Simulation summary

| Crystal | System | Functional | Remark | Ea relative to separately adsorbed reactants [eV] |
|---|---|---|---|---|
| reaction of adsorbed Zn(C₂H₅)₂F with adsorbed MoF₅ to form adsorbed Mo(C₂H₅)F₅ and Zn(C₂H₅)F on Mo(110) | - | optB88-vdW//rev-vdW-DF2 | the same calculation in rev-vdW-DF2 missed its lab check; a bond is so stretched that an adsorbate may be little more than its pieces; the barrier may be far too high, as the path may not begin at the reactant's lowest pose; only an estimate, as no saddle converged; a reactant or product has no intact minimum | 0.87 |
| surface step CH₂CHCHCHO* + O* → CH₂CHCHCO* + OH* on the (0001) face of ruthenium | - | optB88-vdW//rev-vdW-DF2 | the same calculation in rev-vdW-DF2 missed its lab check | 1.49 |
| reaction Rh(acac)(cod)* + O* → Rh(cyclo[CH2CH2CHCHCH2CHCHCH])(acac)* + OH* on Rh(211) | acac: acetylacetonate, cod: 1,5-cyclooctadiene | optB88-vdW//rev-vdW-DF2 | the same calculation in rev-vdW-DF2 missed its lab check; further bonds break past the saddle | 1.41 |
| reaction Ru(Me-amd)2(CO)2* + H* → Ru(Me-amd)(CO)2* + HMe-amd* on Ru/Si-terminated CsCl-type RuSi(110) | HMe-amd: N,N'-dimethylacetamidine, Me-amd: N,N'-dimethylacetamidinate | rev-vdW-DF2 | this method missed its lab check; the saddle is only one stage's, and another may be higher; DFT didn't follow the whole path | 0.40 |
| surface step (CH₃)₃CN* + O* → CH₃C(CH₂)(CH₃)N* + OH* on the (110) face of tungsten | - | optB88-vdW//rev-vdW-DF2 | the same calculation in rev-vdW-DF2 missed its lab check | 1.70 |
| the reaction Ir(C2H4)2(Cp)* + H* → Ir(C2H4)2* + CpH* on Ir(211) | - | optB88-vdW//rev-vdW-DF2 | the same calculation in rev-vdW-DF2 missed its lab check; the path may rise further; a lower path, on which other bonds change too, may exist; only an estimate, as no saddle converged | 1.12 |
| step in which adsorbed NbF₅ and adsorbed SiH₃ react to give adsorbed NbF₄ and adsorbed SiH₃F on Si-terminated NbSi₂(101̄2) | - | RPBE//rev-vdW-DF2 | the saddle is only one stage's, and another may be higher; a lower path, on which other bonds change too, may exist; DFT didn't follow the whole path | 0.78 |
| reaction of adsorbed Si₂H₆ with adsorbed Cl to form adsorbed SiH₃SiH₂ and HCl on the Si-terminated (210) surface of TiSi (lattice constants b < c < a) | - | RPBE//rev-vdW-DF2 | an adsorbate has partly split; the barrier may be too low, as DFT didn't follow the whole path; the barrier may be far too high, as the path may not begin at the reactant's lowest pose | 1.96 |